Computed values

triclinic C4H13N3NiO6V2 (No. 2) | r²SCAN+rVV10 shifted to the HSE06 gap | principal refractive index at 589 nm (61° from b): 1.84 | principal refractive index at 589 nm (31° from b): 1.89 | principal refractive index at 589 nm (axis inclined 33° to c): 1.91
Tl3BiCl6 (P42/m) | r²SCAN+rVV10 | calculated minimum direct energy gap: 3.28 eV | calculated electronic band gap E_g with SOC included: 2.44 eV